Simulation summary

DFT-PBEsol gives tetragonal BaHf₂O₆Sr (P4/mmm) (-0.8% biaxial strain in the (110) plane) a strain component in the direction normal to (110) of 0.544 %.